Computed values

Compound; Symmetry; System; Method; Remark; Result
TaSiSb; P4/nmm; -; vdW-DF-cx; with spin-orbit coupling; E_hull (compound itself excluded from the hull) 46 meV atom⁻¹
BiNi2GaO6; R3; -; hybrid DFT (HSE06); -; formation enthalpy -1.31 eV/atom
Y7Ir6; I4/mmm; no spin; DFT (r2SCAN); -; "ρ_calc 10.64 g/cc; crystal binding energy relative to isolated atoms 6.33 eV/atom; density of states at the Fermi level 0.401 per eV per atom"
chalcopyrite CuInTe2; -; -; r2SCAN+rVV10; -; magnetic moment per atom 0.00 μB/atom
NaCuSe; P6_3/mmc; (11-24) facet; the study of adsorption in HSE06+D4 (starting from r2SCAN's structures); -; CO adsorption energy (HSE06+D4) -0.71 eV
ScFe2Ge; I4/mmm; -; DFT (r2SCAN); -; formation enthalpy -0.09 eV/atom
ErOs; Pm-3m; -; DFT (r2SCAN); -; "ρ_calc 15.70 g/cc; E_hull (compound itself excluded from the hull) 217 meV atom⁻¹; density of states at the Fermi level 1.08 per eV per atom"
CsSc10Te12; P2_1/m; -; DFT (r2SCAN); -; surface energy γ of the lowest-energy face in its most stable termination 0.19 J m-2
Pd5AuSn2; P4/mmm; -; DFT (PBEsol); -; magnetic moment per atom 0.00 μB/atom
KGd11BiCu3O24; P1; -; hybrid DFT (HSE06); the magnetic order is undecided; magnetic moment per atom 0.17 μB/atom
Co39Ni40; I4/m; -; DFT (r2SCAN); -; magnetic moment per atom 1.29 μB/atom
KZnP; P6_3/mmc; -; DFT (r2SCAN); -; "ρ_calc 3.11 g/cc; E_hull (compound itself excluded from the hull) -106 meV atom⁻¹; crystal binding energy relative to isolated atoms 2.50 eV/atom"
GaTiV2N2; P6_3/mmc; -; DFT (r2SCAN); -; mean atomic volume 11.0 Å^3/atom
ZnSnSb2; I-42d; -; HSE06+D3; -; magnetic moment per atom 0.00 μB/atom
Al7O9N; C2/m; -; hybrid DFT (HSE06); -; computed direct gap Eg^dir 6.26 eV
CsRbNi12In14; P2/m; -; r2SCAN+rVV10; -; magnetic moment per atom 0.00 μB/atom